DFT results

We ran PBEsol + defect scattering theory on an interstitial C atom paired with a Zr vacancy (C$_\text{i}$–V$_\text{Zr}$) in Al$_3$Zr (I4/mmm) (ZrAl3 prototype, tI16) (remark: not checked against measurements; another form has nearly the same energy) and found that its average residual resistivity per at.% over crystal directions, dilute limit is 38.6 μΩ cm per at.%.

When the rearranged defect that replaces one Al with N in Al$_3$Ni (Pnma) is calculated with LAK + defect scattering theory (remark: not checked against measurements), the average residual resistivity per at.% over crystal directions, dilute limit is 55.6 μΩ cm per at.%.